Calculated properties

crystal  symmetry  case  theory  result
hexagonal Ca1 Hf1 La2 O6  P-6m2, No. 187  -  DFT (r2SCAN)  cell parameter a 3.849 Å; lattice parameter c 12.55 Å; mass density 6.112 g cm⁻³; average nearest-neighbour interatomic distance 2.175 Å
tetragonal Ge1 Ni3 Pt3 Si2  I-4m2, No. 119  at p = 2 GPa  DFT (r2SCAN)  cell parameter a 3.782 Å; lattice parameter c 17.87 Å; mass density 11.56 g cm⁻³; average nearest-neighbour interatomic distance 2.374 Å; distance from nickel to the closest atom in its first coordination shell 2.343 Å; maximum distance from Ni to its first-shell neighbors 2.840 Å
tetragonal Al2 Mo2 Ti1  P4/mbm, No. 127  (110) plane strained biaxially by -2.4%  DFT (r2SCAN)  cell parameter a 6.723 Å; lattice parameter c 3.310 Å; mass density 6.524 g cm⁻³; average nearest-neighbour interatomic distance 2.500 Å; distance from aluminum to the closest atom in its first coordination shell 2.396 Å; maximum distance from Al to its first-shell neighbors 2.675 Å
Pd2Cu2Sn  C2/m  -  DFT (r2SCAN)  cell parameter a 8.175 Å; b lattice parameter 4.029 Å; lattice parameter c 5.829 Å; mass density 10.29 g cm⁻³; average nearest-neighbour interatomic distance 2.617 Å; lattice parameter β (conventional cell) 129.6 deg
orthorhombic Cs2 Si1 Zn1  Cmcm, No. 63  (001) plane strained biaxially by -3%  hybrid DFT (HSE06)  cell parameter a 11.30 Å; b lattice parameter 7.760 Å; lattice parameter c 6.855 Å; mass density 3.968 g cm⁻³; average nearest-neighbour interatomic distance 3.052 Å; distance from cesium to the closest atom in its first coordination shell 3.738 Å
rhombohedral C2 Mo2 N3 Ru3  R3m, No. 160  at p = 16 GPa  DFT (r2SCAN)  cell parameter a 3.154 Å; lattice parameter c 33.61 Å; mass density 9.655 g cm⁻³; average nearest-neighbour interatomic distance 2.048 Å; mean distance between the ruthenium site and the 6 closest atoms 2.153 Å
Al7Sb5As2  R3m  -1% biaxial strain in the (0001) plane  DFT (r2SCAN)  cell parameter a 4.229 Å; lattice parameter c 73.69 Å; mass density 4.135 g cm⁻³; average nearest-neighbour interatomic distance 2.575 Å; distance from antimony to the closest atom in its first coordination shell 2.626 Å; maximum distance from Sb to its first-shell neighbors 2.670 Å
monoclinic Ge1 Pt4 Si2 Sn1 Zr4  Pm, No. 6  -  hybrid DFT (HSE06)  cell parameter a 7.562 Å; b lattice parameter 4.364 Å; lattice parameter c 7.566 Å; mass density 9.826 g cm⁻³; average nearest-neighbour interatomic distance 2.628 Å; lattice parameter β (conventional cell) 109.5 deg